Formula	Space group	System	Functional	Result
Al5O3N3	No. 25	-	r²SCAN	mean atomic volume 11 Å³ per atom
BaO	No. 194	-	r²SCAN	STH binding energy 0.32 eV; depth of the hole polaron level 1.29 eV
NaY2S3	No. 71	-	r²SCAN	theoretical bandgap energy 0.0 eV
Be2B2PN5	No. 5	-	r²SCAN	enthalpy of formation -1.1 eV per atom
Tl4ZrO4	No. 2	-	r²SCAN	mean atomic volume 22 Å³ per atom
Hf5TiTe4	Cmmm	-	r²SCAN+D4	crystal density 9.70 g/cm^3; decomposition energy ΔE_d (compound minus competing phases) 21 meV/atom; DOS(E_F) 0.46 per eV per atom
Ba2Zr2SeS5	No. 26	-	r²SCAN+rVV10	mean atomic volume 25 Å³ per atom
Cu3P4S3I3	No. 62	H interstitial	the study of a defect (r²SCAN+rVV10, against HSE06's band edges)	E_f(H_i⁺, E_F = E_VBM) 0.90 eV; defect formation energy (DFE) with E_F at the center of the band gap, under defect-favoring growth conditions 1.65 eV